First-principles data

monoclinic Br5IIn6 [C2/m] | r2SCAN+rVV10 | electron density of states mass: 0.29 m_e | effective density of conduction states at 300 K: 3.9e+18 per cm³ | distance to the next conduction band: 0.78 eV | hole mass: 0.29 m_e | hole density of states mass: 0.28 m_e | effective density of valence states at 300 K: 3.8e+18 per cm³
rhombohedral BSZr2 [R-3m] | r²SCAN | width of hyperbolic range: 0.50 eV | mean interband ε2 from 800 to 2500 nm: 3.5
rhombohedral BaIrNi2 [R3m] | r²SCAN | electrons per atom (filled shells, Ba 5p): 6.0 | band centre from the Fermi level (filled shells, Ba 5p): -13.68 eV | electrons per atom (filled shells, Ni 3d): 8.9 | band centre from the Fermi level (filled shells, Ni 3d): -1.90 eV | electrons per atom (filled shells, Ir 5d): 8.3 | band centre from the Fermi level (filled shells, Ir 5d): -3.01 eV
chursinite (AsHg3O4) | r²SCAN | hole density of states mass: 0.81 m_e | effective density of valence states at 300 K: 1.8e+19 per cm³ | distance to the next valence band: 0.27 eV
NiPdUO6 [P42nm] | r2SCAN+U | distance to the next valence band of its spin: 0.00 eV
monoclinic BeCs2O2 [C2/m] | r²SCAN | electron mass (at 19° from the normal to the bc plane): 0.40 m_e | electron mass (along b): 0.46 m_e | electron mass (at 19° from c): 0.47 m_e
ZrNbTe3 [C2/m] | r2SCAN+rVV10 | calculated band gap with spin-orbit coupling: 0.00 eV
tetragonal AlBa2In4Zn3 [P-4m2] | r²SCAN | formation energy: -0.40 eV per atom
Ra3PbSe4 [Cmmm] | r2SCAN+rVV10 | hole mass (along a): 1.1 m_e | hole mass (along c): 1.3 m_e | hole mass (along b): 1.6 m_e
CaYSi4 [Immm] | r²SCAN | formation energy: -0.45 eV per atom
rhombohedral NU [R-3m] | r²SCAN | colour CIELAB (L*): 76 | colour CIELAB (a*): -7 | colour CIELAB (b*): 9 | colour CIELAB (C*): 12
Y4P2Se [R-3m] | r2SCAN+rVV10 | states at the Fermi level per eV per atom of its element (Y 4d): 0.59 | states at the Fermi level per eV per atom of its element (P 3p): 0.043 | states at the Fermi level per eV per atom of its element (Se 4p): 0.060
cubic Cl6K2Te | r2SCAN+rVV10 | bulk over shear modulus: 2.03 | longitudinal sound speed: 3.38 km/s | transverse sound speed: 1.84 km/s | mean sound speed: 2.06 km/s | Debye temperature: 201 K | minimum lattice thermal conductivity: 0.43 W/(m K)
cubic ScTe8Y6 [Fm-3m] | r2SCAN+rVV10 | shear modulus: 32.6 GPa | Young's modulus: 82.6 GPa | Poisson ratio: 0.27 | density: 5.85 g/cm³ | hydrostatic bulk modulus: 59.4 GPa | universal anisotropy index: 2.2
orthorhombic Mg8RhSn2 [Immm] | r²SCAN | mean Bader charge (Mg): 1.44 e | mean Bader charge (Rh): -5.50 e | mean Bader charge (Sn): -3.00 e
tetragonal AuIrTi2 [P4/mmm] | r²SCAN | elastic constant (C11): 297 GPa | elastic constant (C12): 96.6 GPa | elastic constant (C13): 162 GPa | elastic constant (C33): 234 GPa | elastic constant (C44): 86.5 GPa | elastic constant (C66): 51.0 GPa
monoclinic Ag2AuF6Ga [C2/m] | r²SCAN | hole mass (at 10° from [10−1]): 2.0 m_e | hole mass (at 9° from [101]): 4.4 m_e | hole mass (along b): 8.9 m_e
cubic CuNb6Pt [Pm-3] | r²SCAN | volume: 17.0 Å³ per atom
hexagonal PdSrTe [P63/mmc] | r2SCAN+rVV10 | volume: 26.1 Å³ per atom
rhombohedral AgBa3Pd2 [R-3c] | r²SCAN | permittivity at 633 nm (ε1): -1.3 | permittivity at 633 nm (ε2): 8.2
Zn5In2Te8 [I-4m2] | r2SCAN+rVV10 | hole mass (in the ab plane): 0.61 m_e | hole mass (along c): 0.57 m_e
monoclinic Au2Ba2H6Hg [C2/m] | r²SCAN | distance to the next valence band: 0.58 eV
tetragonal Cu4IrZr5 [P4/mmm] | r²SCAN | mean Bader charge (Zr): 1.37 e | mean Bader charge (Ir): -1.88 e | mean Bader charge (Cu): -1.24 e
monoclinic PbS4Tl2Zr [C2/c] | r2SCAN+rVV10 | bulk modulus: 49 GPa